formula & symmetry & system & method & calculated E$_{g}$ (direct) [eV] \\
\hline
Rb$_{2}$CaBr$_{2}$I$_{2}$ & I4/mmm, tetragonal & on the lattice of Rb2CaCl2I2 & AM05 & 4.120 \\